First-principles data

AlB2N3 [I-4m2], (001) plane strained biaxially by +1.6%, remaining dimensions unchanged / PBE+D3(BJ) (remark: doubtful) / hole effective mass (harmonic mean over directions): 0.803 m₀
Cd2ZnTe3 [I-4m2] / HSE06@PBE / calculated band gap Eg: 1.6 eV
ordered Sc0.5In0.5N [P4/mmm] / DFT (LDA) / lowest ω_opt(Γ) (< 0 if imaginary): 149.1 cm⁻¹
Ga2InP3 [I-4m2] / DFT-PBEsol / calculated band gap Eg: 1.1 eV